First-principles data

A Nb atom occupying a La lattice site in A-type La₂O₃ was studied in DFT (r2SCAN) (remark: this charge state isn't settled), where its nearest-neighbor Nb-O distance (charge state +3) equals 1.89 angstrom, its Nb dopant offset from the lattice site at q = +3 equals 0.41 angstrom, its nearest-neighbor Nb-O distance (charge state 0) equals 1.97 angstrom and its Nb dopant offset from the lattice site at q = 0 equals 0.54 angstrom. A Nb atom occupying a Si lattice site in sinoite (Si₂ON₂) was studied in DFT (r2SCAN) (remark: this charge state isn't settled), where its nearest-neighbor Nb-O distance (charge state -3) equals 1.76 angstrom and its Nb dopant offset from the lattice site at q = -3 equals 0.77 angstrom. Within DD-RSH-CAM, Nb on Si's site in alpha-quartz SiO2 (P3221) is found to have a nearest-neighbor Nb-O distance (charge state +1) of 1.80 angstrom, a Nb dopant offset from the lattice site at q = +1 of 0.10 angstrom, a nearest-neighbor Nb-O distance (charge state 0) of 1.87 angstrom, a Nb dopant offset from the lattice site at q = 0 of 0.13 angstrom, a nearest-neighbor Nb-O distance (charge state -2) of 1.81 angstrom and a Nb dopant offset from the lattice site at q = -2 of 0.70 angstrom. Within hybrid DFT (HSE06), Nb on Mo's site beside O on S's site in free-standing monolayer 2H-MoS2 (remark: such sites, shapes and spins missed their lab check) is found to have a Nb–O bond length to the nearest neighbor (q = +1) of 2.02 angstrom, an atomic charge of Nb by Bader partitioning, total charge +1 of 1.88 e, an O–Nb bond length to the nearest neighbor (q = +1) of 2.02 angstrom, an atomic charge of O by Bader partitioning, total charge +1 of -1.11 e, a total magnetic moment (spin only) in charge state 0 of 1 Bohr magnetons and a Nb–O bond length to the nearest neighbor (q = 0) of 2.01 angstrom.